rhombohedral cesium tribromogermanate in R3m, no. 160 | HSE06+D3 | formation enthalpy: -1.23 eV per atom
monoclinic H2 Mg1 O4 Pt1 in Pm, no. 6 | HSE06+D3 | theoretical minimum direct energy gap: 4.01 eV | volumetric mass density: 7.19 g/cc | E_compound − E_competing phases: -16 meV/atom
K3SbS2F4 in P-1 | r²SCAN | formation enthalpy: -2.16 eV per atom
NaAlTe2 in I-42d | r²SCAN | clamped-ion permittivity ε∞ computed with the r2SCAN functional: 5.20
tetragonal potassium hexafluoroniobate(V) in P42/mcm, no. 132 | HSE06 | theoretical minimum direct energy gap: 7.60 eV
orthorhombic Mn1 S2 Sn1 in Pmmn, no. 59 | r²SCAN | formation enthalpy: -0.72 eV per atom
Re3OsN in P63mc, compare: mixture | BEEF-vdW against the same mixture | reaction energy for formation from competing phases with the BEEF-vdW functional: 22 meV/atom
orthorhombic B7 Mo5 Ta3 in Pmm2, no. 25 | PBE | formation enthalpy: -0.57 eV per atom
TlHgF3 in Pm-3m | r²SCAN | volume: 18.6 Å³/atom
rhombohedral H3 K1 O12 U4 in R3, no. 146 | r2SCAN+U | bulk modulus B0: 47 GPa
hexagonal Ca1 Eu2 H6 in P-62m, no. 189 | HSE06 | theoretical minimum direct energy gap: 2.03 eV | volumetric mass density: 4.95 g/cc
Li2CdSnS4 in Pmn21 | r²SCAN | volumetric mass density: 3.39 g/cc | E_compound − E_competing phases: -24 meV/atom | energy of cohesion: 3.43 eV per atom
triclinic Ga1 Mo1 O3 in P-1, no. 2 | r²SCAN | largest site-resolved magnetic moment: 1.14 μB | spontaneous magnetization: 0.00 T | FM stabilisation energy against the most favourable competing order: -152 meV per magnetic atom
tetragonal As1 Hf2 Sb1 Ti2 in P4mm, no. 99 | r²SCAN | volume: 18.6 Å³/atom
orthorhombic Ba1 Bi2 Mg1 Zn1 in Pnma, no. 62 | r2SCAN+D3 | net magnetic moment μ: 0.00 μB per atom
cubic chromic fluoride in Pm-3m, no. 221 | r2SCAN+U | volume: 13.8 Å³/atom